Calculated properties

Mg in place of one Mo atom 1.7 Å below the Si-terminated hexagonal MoSi2(10-11) surface, Mg relaxes off the site
functional: rev-vdW-DF2
vertical position of Mg above the clean surface's outermost atoms: -0.16 angstrom
displacement Δr of Mg from its nominal lattice site: 1.57 angstrom
nearest-neighbor Mg–Si distance: 2.60 angstrom
nearest-neighbor Mg–Mo distance: 2.98 angstrom
atoms-in-molecules (AIM) charge of magnesium: 1.46 e
maximum relaxation distance of any host atom: 0.46 angstrom